When white tin (Sn) is calculated with PBE, the mean density of states in a window of roughly ±0.4 eV centred on E_F is 0.515 states/eV per atom.

We ran PBEsol on a neutral aluminum-on-nitrogen antisite in inverse perovskite AlNSc3 (cell size N_atoms = 40) and found that its mean density of states in a window of roughly ±0.4 eV centred on E_F is 0.470 states/eV per atom.

We ran PBE on B substituting for Si (3-fold site) in Si2CGe (space group R3m) (1 in 14) and found that its mean density of states in a window of roughly ±0.4 eV centred on E_F is 0.210 states/eV per atom.

We ran r2SCAN+D3(BJ) on antimony incorporated on the tellurium sublattice in PtTe (platinum telluride) (space group R-3m, no. 166) (sublattice concentration 1/14) and found that its mean density of states in a window of roughly ±0.4 eV centred on E_F is 0.430 states/eV per atom.

When antimony incorporated on the lead sublattice in Ge2PbSi (space group Pmm2, no. 25) (sublattice concentration 1/8) is calculated with r2SCAN, the mean density of states in a window of roughly ±0.4 eV centred on E_F is 0.138 states/eV per atom.

We ran PBE on a neutral missing nitrogen atom in CNTa2 (space group P3m1, no. 156) (cell size N_atoms = 36) and found that its mean density of states in a window of roughly ±0.4 eV centred on E_F is 0.476 states/eV per atom.

We ran r2SCAN on germanium incorporated on the arsenic sublattice in PtAs (platinum arsenide) (space group P63/mmc, no. 194) (with 6.25% germanium) and found that its mean density of states in a window of roughly ±0.4 eV centred on E_F is 0.479 states/eV per atom.

We ran vdW-DF-cx on C5MoNbSi3 (space group Cm, no. 8) and found that its mean density of states in a window of roughly ±0.4 eV centred on E_F is 0.497 states/eV per atom.

We ran r2SCAN+D4 on Al3As2InPSb (space group Amm2, no. 38) and found that its mean density of states in a window of roughly ±0.4 eV centred on E_F is 0.345 states/eV per atom.

When a neutral missing tellurium atom (site 1 of 7) in Ga2GeSb2Te7 (space group P3m1, no. 156) (cell size N_atoms = 36) is calculated with r2SCAN (remark: doubtful: the average over energy may be far from the value at the Fermi level itself, and can even change the other way), the mean density of states in a window of roughly ±0.4 eV centred on E_F is 0.297 states/eV per atom.

We ran rev-vdW-DF2 on NbSSe7TaW2 (space group Pm, no. 6) and found that its mean density of states in a window of roughly ±0.4 eV centred on E_F is 0.354 states/eV per atom.

When germanium incorporated on the aluminum sublattice (site 6 of 6) in intermetallic TaNb2MoAl12 (space group Pmmm, no. 47) (with 8.33% germanium) is calculated with PBEsol, the mean density of states in a window of roughly ±0.4 eV centred on E_F is 0.403 states/eV per atom.